First-principles data

When the etch step (*O)3Si(SH) + H2O(g) → (*O)2Si(OH)(SH) + *OH (H2O breaking the Si-O back bond) on α-cristobalite SiO2(101) with 4.9 single silanols per nm² (1.63 nm² cell) is calculated with RPBE//r²SCAN+rVV10 (remark: r2SCAN+rVV10 missed its lab check on barriers), the energy barrier from the adsorbed reactants to the transition state is 2.08 eV.
We ran RPBE//r²SCAN+rVV10 on the reaction N-H* + SnMe4 → N-SnMe3* + CH4 (first ligand exchange) on (0001) face of β-Si<sub>3</sub>N<sub>4</sub> bearing 6.0 NH<sub>2</sub> and 6.0 NH per 100 Å² (slab area 1.50 nm² per cell) (remark: r2SCAN+rVV10 missed its lab check on barriers) and found that its E<sub>a</sub> (from the adsorbed state) is 2.27 eV, its saddle-point energy relative to the reactant asymptote is 2.57 eV, its reverse barrier from the adsorbed products is 2.41 eV and its overall kinetic barrier (largest E<sub>later</sub> − E<sub>earlier</sub> over all pairs of states, counting desorption) is 2.57 eV.